Compound  Method  Result
gas-phase abstraction Ti(N(CH3)2)4 + CH3 → Ti(CH3NCH2)(N(CH3)2)3 + CH4  ωB97X-D3(BJ)  q_Hirshfeld(Ti) in product 1 0.40 e; interatomic distance R(C-H) of the newly created bond in the second product 1.10 Å; second-product Mayer bond order for the newly created C–H bond 1.00; Hirshfeld charge of the carbon atom in the second product -0.17 e
gas-phase reaction between Ti(CH3)Cl3 and atomic H yielding Ti(CH3)Cl2 and HCl by abstraction  ωB97X-D3(BJ)  q_Hirshfeld(Ti) in product 1 0.52 e; interatomic distance R(H-Cl) of the newly created bond in the second product 1.28 Å; second-product Mayer bond order for the newly created H–Cl bond 0.99
gas-phase reaction between TiF4 and atomic H yielding TiF3 and HF by abstraction  ωB97X-D3(BJ)  q_Hirshfeld(Ti) in product 1 0.78 e; interatomic distance R(H-F) of the newly created bond in the second product 0.93 Å; second-product Mayer bond order for the newly created H–F bond 0.97
gas-phase abstraction Ti(N(CH3)2)4 + H → Ti(CH3NCH2)(N(CH3)2)3 + H2  ωB97X-D3(BJ)  q_Hirshfeld(Ti) in product 1 0.40 e; newly formed H–H bond length in the second product 0.76 Å; second-product Mayer bond order for the new H-H bond 1.00
gas-phase abstraction Ti(N(CH3)2)3Cp + H → Ti(CH3NCH2)(N(CH3)2)2Cp + H2  ωB97X-D3(BJ)  q_Hirshfeld(Ti) in product 1 0.32 e; newly formed H–H bond length in the second product 0.76 Å; second-product Mayer bond order for the new H-H bond 1.00
TiCl4 + CH3 → TiCl3 + CH3Cl (abstraction, gas phase)  ωB97X-D3(BJ)  q_Hirshfeld(Ti) in product 1 0.49 e; interatomic distance R(C-Cl) of the newly created bond in the second product 1.77 Å; second-product Mayer bond order for the newly created C–Cl bond 0.97; Hirshfeld charge of the carbon atom in the second product -0.08 e